Calculated properties

We ran DFT-r2SCAN on wurtzite-type GaN ((0001) film at +1% biaxial strain, single domain) (remark: not checked against measurements) and found that its piezoelectric stress coefficient e33 is 0.84 C m⁻², its piezoelectric stress coefficient e31 is -0.31 C m⁻², its piezoelectric stress coefficient e15 is -0.23 C m⁻² and its thin-film piezoelectric stress constant e31,f (clamped) is -0.51 C m⁻².
When ZnO (wurtzite), Mg content 50% of cation sites ((0001) film at +3% biaxial strain, one quasi-random Zn24Mg24O48 cell, single domain) is calculated with r2SCAN+rVV10 (remark: not checked against measurements), the piezoelectric stress coefficient e33 is 2.62 C m⁻², the piezoelectric stress coefficient e31 is -0.64 C m⁻², the piezoelectric stress coefficient e15 is -0.31 C m⁻² and the thin-film piezoelectric stress constant e31,f (clamped) is -4.29 C m⁻².
When Sr-substituted polar orthorhombic HfO2 with Sr on 3.12% of cation sites and 1.56% of the O sites vacant to compensate it ((111) film at +2% biaxial strain, one quasi-random Hf31SrO63 cell, single domain, axis 1 the long one and 3 along the polarization as counted from fluorite) is calculated with DFT (LDA) (remark: not checked against measurements), the piezoelectric stress coefficient e33 is -1.28 C m⁻², the piezoelectric stress coefficient e31 is -1.60 C m⁻², the piezoelectric stress coefficient e32 is -1.50 C m⁻², the piezoelectric stress coefficient e15 is -0.29 C m⁻² and the piezoelectric stress coefficient e24 is 0.65 C m⁻².
We ran DFT-HSE06 on wurtzite-type GaN with calcium substituted on 16.7% and hafnium on 16.7% of the cation sites (stress-free, one quasi-random Ga32Ca8Hf8N48 cell, single domain) (remark: not checked against measurements) and found that its piezoelectric stress coefficient e33 is 1.28 C m⁻², its piezoelectric stress coefficient e31 is -0.59 C m⁻², its piezoelectric stress coefficient e15 is -0.27 C m⁻² and its thin-film piezoelectric stress constant e31,f (clamped) is -1.21 C m⁻².
We ran DFT-HSE06 on GaN (wurtzite), In content 4.17% of cation sites (stress-free, one quasi-random Ga46In2N48 cell, single domain) (remark: not checked against measurements) and found that its piezoelectric stress coefficient e33 is 0.79 C m⁻², its piezoelectric stress coefficient e31 is -0.43 C m⁻², its piezoelectric stress coefficient e15 is -0.30 C m⁻² and its thin-film piezoelectric stress constant e31,f (clamped) is -0.62 C m⁻².
When B4 Al0.75Sc0.25N with 4.17% P occupancy of the anion site (stress-free, one quasi-random Al36Sc12P2N46 cell, single domain) is calculated with DFT-r2SCAN (remark: not checked against measurements), the piezoelectric stress coefficient e33 is 1.96 C m⁻², the piezoelectric stress coefficient e31 is -0.60 C m⁻², the piezoelectric stress coefficient e15 is -0.23 C m⁻² and the thin-film piezoelectric stress constant e31,f (clamped) is -1.47 C m⁻².
We ran DFT-r2SCAN on wurtzite GaN with Zn on 4.17% of the cation sites and Ge on 4.17% of the cation sites (stress-free, one quasi-random Ga44Zn2Ge2N48 cell, single domain) (remark: not checked against measurements) and found that its piezoelectric stress coefficient e33 is 0.72 C m⁻², its piezoelectric stress coefficient e31 is -0.41 C m⁻², its piezoelectric stress coefficient e15 is -0.28 C m⁻² and its thin-film piezoelectric stress constant e31,f (clamped) is -0.58 C m⁻².
We ran DFT-r2SCAN on polar orthorhombic (Pca21) ZrO2 with Mn on 6.25% of the cation sites and compensating vacancies on 3.12% of the O sites (stress-free, one quasi-random Zr30Mn2O62 cell, single domain, axis 1 the long one and 3 along the polarization as counted from fluorite) (remark: not checked against measurements) and found that its piezoelectric stress coefficient e33 is -1.11 C m⁻², its piezoelectric stress coefficient e31 is -1.56 C m⁻², its piezoelectric stress coefficient e32 is -1.72 C m⁻², its piezoelectric stress coefficient e15 is -0.23 C m⁻² and its piezoelectric stress coefficient e24 is 0.61 C m⁻².
We ran DFT (LDA) on polar orthorhombic (Pca21) ZrO2 with Ca on 3.12% of the cation sites and compensating vacancies on 1.56% of the O sites ((111) film at 0% biaxial strain, one quasi-random Zr31CaO63 cell, single domain, axis 1 the long one and 3 along the polarization as counted from fluorite) (remark: not checked against measurements) and found that its piezoelectric stress coefficient e33 is -1.62 C m⁻², its piezoelectric stress coefficient e31 is -0.83 C m⁻², its piezoelectric stress coefficient e32 is -1.68 C m⁻², its piezoelectric stress coefficient e15 is -0.12 C m⁻² and its piezoelectric stress coefficient e24 is 0.75 C m⁻².
We ran r2SCAN+rVV10 on Al-substituted polar orthorhombic HfO2 with Al on 6.25% of cation sites and 1.56% of the O sites vacant to compensate it ((111) film at -2% biaxial strain, one quasi-random Hf30Al2O63 cell, single domain, axis 1 the long one and 3 along the polarization as counted from fluorite) (remark: not checked against measurements; the polar phase is strongly distorted) and found that its piezoelectric stress coefficient e33 is -1.18 C m⁻², its piezoelectric stress coefficient e31 is -0.57 C m⁻², its piezoelectric stress coefficient e32 is -1.48 C m⁻², its piezoelectric stress coefficient e15 is -0.06 C m⁻² and its piezoelectric stress coefficient e24 is 1.78 C m⁻².
When wurtzite-type GaN with magnesium substituted on 12.5% and germanium on 12.5% of the cation sites (stress-free, one quasi-random Ga36Mg6Ge6N48 cell, single domain) is calculated with DFT-r2SCAN (remark: not checked against measurements), the piezoelectric stress coefficient e33 is 0.79 C m⁻², the piezoelectric stress coefficient e31 is -0.41 C m⁻², the piezoelectric stress coefficient e15 is -0.28 C m⁻² and the thin-film piezoelectric stress constant e31,f (clamped) is -0.61 C m⁻².
When HfO2:(Y,F) in the polar Pca2₁ phase, 12.5% cation-site Y and 6.25% anion-site F (stress-free, one quasi-random Hf28Y4O60F4 cell, single domain, axis 1 the long one and 3 along the polarization as counted from fluorite) is calculated with DFT-r2SCAN (remark: not checked against measurements), the piezoelectric stress coefficient e33 is -1.02 C m⁻², the piezoelectric stress coefficient e31 is -1.29 C m⁻², the piezoelectric stress coefficient e32 is -1.16 C m⁻², the piezoelectric stress coefficient e15 is -0.19 C m⁻² and the piezoelectric stress coefficient e24 is 0.59 C m⁻².
When Ga0.75Sc0.25N (wurtzite), In content 12.5% of cation sites (stress-free, one quasi-random Ga30Sc12In6N48 cell, single domain) is calculated with DFT (LDA) (remark: not checked against measurements), the piezoelectric stress coefficient e33 is 1.57 C m⁻², the piezoelectric stress coefficient e31 is -0.56 C m⁻², the piezoelectric stress coefficient e15 is -0.31 C m⁻² and the thin-film piezoelectric stress constant e31,f (clamped) is -1.32 C m⁻².
We ran DFT-HSE06 on wurtzite ZnO with S on 2.08% of the anion sites (stress-free, Zn48O47S cell, single domain) (remark: not checked against measurements) and found that its piezoelectric stress coefficient e33 is 1.14 C m⁻², its piezoelectric stress coefficient e31 is -0.56 C m⁻², its piezoelectric stress coefficient e15 is -0.43 C m⁻² and its thin-film piezoelectric stress constant e31,f (clamped) is -1.10 C m⁻².
We ran DFT (LDA) on wurtzite ZnO with Cd on 25% of the cation sites ((0001) film at +1% biaxial strain, one quasi-random Zn36Cd12O48 cell, single domain) (remark: not checked against measurements; the gap is narrow, which makes responses unsure) and found that its piezoelectric stress coefficient e33 is 1.58 C m⁻², its piezoelectric stress coefficient e31 is -0.62 C m⁻², its piezoelectric stress coefficient e15 is -0.51 C m⁻² and its thin-film piezoelectric stress constant e31,f (clamped) is -1.62 C m⁻².
When GaN (wurtzite), Gd content 33.3% of cation sites ((0001) film at -1% biaxial strain, one quasi-random Ga32Gd16N48 cell, single domain) is calculated with DFT (LDA) (remark: not checked against measurements), the piezoelectric stress coefficient e33 is 1.39 C m⁻², the piezoelectric stress coefficient e31 is -0.74 C m⁻², the piezoelectric stress coefficient e15 is -0.47 C m⁻² and the thin-film piezoelectric stress constant e31,f (clamped) is -1.48 C m⁻².
When Er-substituted polar orthorhombic Hf0.5Zr0.5O2 with Er on 6.25% of cation sites and 1.56% of the O sites vacant to compensate it ((001) film at +2% biaxial strain, one quasi-random Hf15Zr15Er2O63 cell, single domain, axis 1 the long one and 3 along the polarization as counted from fluorite) is calculated with DFT-PBEsol (remark: not checked against measurements), the piezoelectric stress coefficient e33 is -1.89 C m⁻², the piezoelectric stress coefficient e31 is -2.52 C m⁻², the piezoelectric stress coefficient e32 is -1.78 C m⁻², the piezoelectric stress coefficient e15 is -0.50 C m⁻² and the piezoelectric stress coefficient e24 is 0.51 C m⁻².
When polar orthorhombic (Pca21) HfO2 with Y on 6.25% of the cation sites and compensating vacancies on 1.56% of the O sites ((111) film at -2% biaxial strain, one quasi-random Hf30Y2O63 cell, single domain, axis 1 the long one and 3 along the polarization as counted from fluorite) is calculated with DFT-r2SCAN (remark: not checked against measurements), the piezoelectric stress coefficient e33 is -1.41 C m⁻², the piezoelectric stress coefficient e31 is -1.09 C m⁻², the piezoelectric stress coefficient e32 is -1.40 C m⁻², the piezoelectric stress coefficient e15 is -0.13 C m⁻² and the piezoelectric stress coefficient e24 is 0.69 C m⁻².
When wurtzite-type AlN with gallium substituted on 12.5% and lanthanum on 12.5% of the cation sites (stress-free, one quasi-random Al36Ga6La6N48 cell, single domain) is calculated with DFT-r2SCAN (remark: not checked against measurements), the piezoelectric stress coefficient e33 is 1.41 C m⁻², the piezoelectric stress coefficient e31 is -0.50 C m⁻², the piezoelectric stress coefficient e15 is -0.52 C m⁻² and the thin-film piezoelectric stress constant e31,f (clamped) is -0.98 C m⁻².
When wurtzite-type AlN with boron substituted on 4.17% and yttrium on 4.17% of the cation sites (stress-free, one quasi-random Al44B2Y2N48 cell, single domain) is calculated with DFT (LDA) (remark: not checked against measurements), the piezoelectric stress coefficient e33 is 1.69 C m⁻², the piezoelectric stress coefficient e31 is -0.66 C m⁻², the piezoelectric stress coefficient e15 is -0.39 C m⁻² and the thin-film piezoelectric stress constant e31,f (clamped) is -1.24 C m⁻².
We ran r2SCAN+rVV10 on polar orthorhombic (Pca21) HfO2 with N on 3.12% of the anion sites and compensating vacancies on 1.56% of the O sites ((001) film at +2% biaxial strain, Hf32O61N2 cell, single domain, axis 1 the long one and 3 along the polarization as counted from fluorite) (remark: not checked against measurements) and found that its piezoelectric stress coefficient e33 is -1.70 C m⁻², its piezoelectric stress coefficient e31 is -2.53 C m⁻², its piezoelectric stress coefficient e32 is -1.55 C m⁻², its piezoelectric stress coefficient e15 is -0.47 C m⁻² and its piezoelectric stress coefficient e24 is 0.45 C m⁻².
When wurtzite-type GaN with zinc substituted on 12.5% and zirconium on 12.5% of the cation sites (stress-free, one quasi-random Ga36Zn6Zr6N48 cell, single domain) is calculated with DFT-HSE06 (remark: not checked against measurements), the piezoelectric stress coefficient e33 is 1.58 C m⁻², the piezoelectric stress coefficient e31 is -0.58 C m⁻², the piezoelectric stress coefficient e15 is -0.26 C m⁻² and the thin-film piezoelectric stress constant e31,f (clamped) is -1.20 C m⁻².
We ran DFT (LDA) on wurtzite AlN ((0001) film at 0% biaxial strain, single domain) (remark: not checked against measurements) and found that its piezoelectric stress coefficient e33 is 1.65 C m⁻², its piezoelectric stress coefficient e31 is -0.67 C m⁻², its piezoelectric stress coefficient e15 is -0.36 C m⁻² and its thin-film piezoelectric stress constant e31,f (clamped) is -1.17 C m⁻².
We ran DFT-r2SCAN on O-substituted wurtzite AlN (anion-site fraction 6.25%) with compensating cation vacancies (cation-site fraction 2.08%) ((0001) film at -1% biaxial strain, Al47N45O3 cell, single domain) (remark: not checked against measurements) and found that its piezoelectric stress coefficient e33 is 1.26 C m⁻², its piezoelectric stress coefficient e31 is -0.67 C m⁻², its piezoelectric stress coefficient e15 is -0.37 C m⁻² and its thin-film piezoelectric stress constant e31,f (clamped) is -1.01 C m⁻².